First-principles data

PBEsol on HSE06 geometries run on o-HfO2 (Pca21), complex formed by Zr on the Hf site and La on the Hf site, spin-1/2 center with charge 0 and roughly C1 symmetry (remark: a lower, rearranged state exists; the electron may be partly the host's own) finished: net spin on all the Hf atoms = -0.01 electrons, net spin on all the La atoms = 0.04 electrons, net spin on all the O atoms = 0.98 electrons, net spin on all the Zr atoms = 0.00 electrons